Simulation summary

compound & system & functional & remark & core-level Hf 4f7/2 binding energy (from the vacuum level of the adsorbate-free surface, calibrated to one measured line) [eV] \\
\hline
fluorinated monoclinic HfO2(-111), with 18.3 F per nm² & surface Hf atom (bonded to 5 F and 3 O; 2.0 Å below the adsorbate-free surface's top heavy atom) beside intact adsorbed SiMe3(OMe), coverage 0.76 per nm² & r²SCAN ΔSCF on r²SCAN+rVV10 geometries & its lab check passed, but had no case like this; the surface is metastable, as it has a lower form; its calibration, in a metal, may not carry over; a bond of the surface opens; less sure for a transition metal in a compound & 24.58 \\
α-cristobalite SiO$_2$(101) with 4.9 Q³ silanols/nm² & Hf atom (in Cl2Hf; bonded to 2 Cl, and to 2 O of the surface) of the adsorbed product of the step O-HfCl3* + H → O-HfCl2* + HCl (earlier: HfCl4 binds at O-H and loses Cl as HCl), coverage 0.61 per nm² & PBEsol ΔSCF on r²SCAN+rVV10 geometries & its lab check passed, but had no case like this; its calibration, in a metal, may not carry over; the product may have lower forms; about the mean of a spin-split line; less sure for a transition metal in a compound & 22.02 \\